compound	case	functional	remark	intrinsic coercive field from the path's steepest slope (forward) [MV/cm]	intrinsic coercive field from the path's steepest slope (backward) [MV/cm]
polar orthorhombic (Pca21) Hf0.25Zr0.75O2 with Si on 3.12% of the cation sites	stress-free, one quasi-random Zr24Hf7SiO64 cell, uniform polarization reversal through the tetragonal structure	DFT (PBEsol)	the same calculation in r2SCAN+rVV10 missed its lab check; real films switch at far lower fields	8.4	7.7